{"compound": "IrPt", "space_group": "Pmmn", "method": "revTPSS", "mean atomic volume [Å3/atom]": 14.5}
{"compound": "ZnMnO2", "space_group": "Pna2_1", "method": "r²SCAN", "net magnetization [Bohr magnetons per atom]": 0.00}
{"compound": "AlMo31O48", "space_group": "R3", "method": "r2SCAN+U", "compression modulus [GPa]": 197}
{"compound": "Ba3SnS(1 2 1) surface", "space_group": "Pnma", "method": "r2SCAN+rVV10", "surface formation energy [J/m^2]": 0.54}
{"compound": "HfTiC2(10-14) surface", "space_group": "R-3m", "method": "r²SCAN", "surface formation energy [J/m^2]": 1.77}
{"compound": "K3Au", "space_group": "Cmce", "method": "r2SCAN+rVV10", "net magnetization [Bohr magnetons per atom]": 0.00}
{"compound": "La2GeTe", "space_group": "P4_2/mmc", "system": "face: (0 0 1)", "method": "a learned potential, on slabs that it relaxed and DFT didn't", "average surface energy of the equilibrium crystal shape from slabs relaxed with a machine-learned potential rather than DFT [J/m^2]": 0.70, "fractional contribution of the dominant facet family to the Wulff surface area, using MLFF-relaxed rather than DFT-relaxed slabs [%]": 54, "flatness of the Wulff construction from slabs optimized with a machine-learned interatomic potential and not with DFT": 1, "Wulff shape elongation (MLIP-relaxed slabs, no DFT relaxation)": 1.02, "sphericity Ψ of the Wulff construction from slabs optimized with a machine-learned interatomic potential and not with DFT": 0.84, "relative area of the {001} form in the equilibrium morphology (slabs optimised with a machine-learning force field, not by DFT) [%]": 34}
{"compound": "MgZnBe2Te4", "space_group": "I-4", "method": "r²SCAN", "net magnetization [Bohr magnetons per atom]": 0.00}
{"compound": "Li2CdSiSe4", "space_group": "Pnma", "system": "Ag_Cd defect", "method": "r2SCAN, against HSE06's band edges", "min(ET − EV, EC − ET) for the deepest defect level [eV]": 1.01, "acceptor transition level of the dopant relative to the valence-band maximum [eV]": 1.01}
{"compound": "BaCHF2", "space_group": "P-3", "method": "r2SCAN+rVV10", "compression modulus [GPa]": 53}
{"compound": "SrZnSi", "space_group": "P63/mmc", "system": "(0001) surface", "method": "r²SCAN", "surface formation energy [J/m^2]": 1.02}
{"compound": "PbLa2Sb2Te3(0 1 0) surface", "space_group": "Cmcm", "method": "the study of adsorption in BEEF-vdW (on RPBE's structures)", "BEEF-vdW ensemble uncertainty in the O adsorption energy [eV]": 0.43}